Simulation summary

Calculations on dissolved Ge in WSi2 (space group I4/mmm) (Δμ_i ≤ 0 and vacancy E_f ≥ 0 as the only bounds on the rich limits, no limits from other compounds) with RPBE on r2SCAN geometries (remark: the same calculation in r2SCAN missed its lab check; may not be converged with the cell's size; this route is in doubt) yield an equilibrium activation energy of diffusion by Si vacancies, from its most stable site (W-rich) of 1.89 eV and an equilibrium activation energy of diffusion by Si vacancies, from its most stable site (Si-rich) of 2.35 eV.
With PBEsol on r2SCAN geometries, we obtain for dissolved Ag in TiSi2 (space group Cmcm) (Δμ_i ≤ 0 and vacancy E_f ≥ 0 as the only bounds on the rich limits, no limits from other compounds) (remark: the same calculation in r2SCAN missed its lab check) an equilibrium activation energy of diffusion by Si vacancies, from its most stable site (Ti-rich) of 1.04 eV and an equilibrium activation energy of diffusion by Si vacancies, from its most stable site (Si-rich) of 2.05 eV.
With r2SCAN meta-GGA, we obtain for dissolved Be in TiSi (space group Pnma) (Δμ_i ≤ 0 and vacancy E_f ≥ 0 as the only bounds on the rich limits, no limits from other compounds) (remark: this method missed its lab check) an equilibrium activation energy of diffusion by Si vacancies, from its most stable site (Ti-rich) of 4.11 eV and an equilibrium activation energy of diffusion by Si vacancies, from its most stable site (Si-rich) of 5.72 eV.
Calculations on dissolved Sn in NiSi2 (space group Fm-3m) (Δμ_i ≤ 0 and vacancy E_f ≥ 0 as the only bounds on the rich limits, no limits from other compounds) with r2SCAN meta-GGA (remark: this method missed its lab check; this route is in doubt) yield an equilibrium activation energy of diffusion by Si vacancies, from its most stable site (Ni-rich) of 1.00 eV and an equilibrium activation energy of diffusion by Si vacancies, from its most stable site (Si-rich) of 1.17 eV.
Calculations on dissolved Bi in MoSi2 (space group I4/mmm) (rich limits set by the pure elements or spontaneous vacancies, ignoring other compounds) with r2SCAN meta-GGA (remark: this method missed its lab check; may not be converged with the cell's size; this route is in doubt) yield an equilibrium activation energy of diffusion by Si vacancies, from its most stable site (Mo-rich) of 1.53 eV and an equilibrium activation energy of diffusion by Si vacancies, from its most stable site (Si-rich) of 2.24 eV.
With optB86b-vdW on r2SCAN geometries, we obtain for dissolved K in TaSi2 (space group P6222) (rich limits set by the pure elements or spontaneous vacancies, ignoring other compounds) (remark: the same calculation in r2SCAN missed its lab check) an equilibrium activation energy of diffusion by Si vacancies, from its most stable site (Ta-rich) of 1.88 eV and an equilibrium activation energy of diffusion by Si vacancies, from its most stable site (Si-rich) of 3.79 eV.